When ordered Mg0.25Hg0.5Zn0.25Te (Pmm2) (on the lattice of CdHg2ZnTe4) is calculated with r2SCAN0, the computed band gap is 2.00 eV. When ordered Ga0.75Al0.25As0.5Sb0.5 (Cmm2) is calculated with PET-OMAD-S (machine-learned potential), the shear modulus (Hill average) is 32.45 GPa, the Young's modulus (Hill average) is 81.31 GPa, the Poisson's ratio (Hill average) is 0.253, the Vickers hardness (empirical estimate) is 4.900 GPa, the longitudinal speed of sound in a polycrystal is 4.388 km/s and the transverse speed of sound in a polycrystal is 2.523 km/s. When SrAuGe3 (I4mm) is calculated with r2SCAN+rVV10, the energy of formation is -0.43 eV per atom. When Mo3Rh2Co (P-6m2) (at 2 GPa) is calculated with r²SCAN, the density of states within about 0.2 eV of the Fermi level is 0.942 states/eV per atom, the spin polarisation near the Fermi level is -4.65 % and the largest spin moment on one atom is 1.237 μB.